Computed values

## AgGaSSe (space group R3m)
rev-vdW-DF2 results
volume: 20.7 Å³/atom

## In₂AlSb₂As (space group P3m1)
PBEsol results
volume: 30.7 Å³/atom

## Ga₃Al₂Sb₃Bi₂ (space group R3m), (0001)-plane biaxial strain: +2%
PET-OMat-S (machine-learned potential) results
volume: 32.5 Å³/atom

## Ge₂S₃Se, sheet
GLLB-SC results
remark: doubtful
mean electron effective mass: 0.29 m_e

## TaWMoAs3 (space group Amm2)
PBEsol results
density of states within about 0.2 eV of the Fermi level: 0.502 states/eV per atom

## WMoSe₂Te₂ (space group P3m1), -0.8% axial strain in the [11̄00] direction
MACE-MPA-0+D3(BJ) (machine-learned potential) results
remark: without LO-TO splitting
highest zone-center phonon frequency: 311 cm-1

## SnGe2Se3 (space group Cm)
LAK results
calculated smallest direct gap: 0.469 eV

## MoW₃S₂Se₆, sheet
PBEsol results
hole mass (harmonic mean over directions): 0.487 m_e